1. amorphous InGaZnO4 (cooled at 270 K/ps), O atom (neighbours Ga at 1.86 Å (which has 5 O), Ga at 1.86 Å (3 O), Ga at 2.16 Å (5 O); 3.13 Å from the defect) at an O vacancy (charge 0; the missing O was bonded to 1 In and 2 Ga; nearest metals Ga at 1.4 Å, Ga at 1.5 Å, In at 2.3 Å, In at 3.3 Å and In at 3.7 Å): LAK with a full core hole on r2SCAN geometries (remark: such values missed their lab check; a learned potential made the glass; includes a lasting rearrangement of the glass) ΔE_onset (O K-edge XAS, relative to the same atom without the defect) -0.05 eV, O K-edge XAS centroid shift vs. the same atom in the defect-free structure 0.07 eV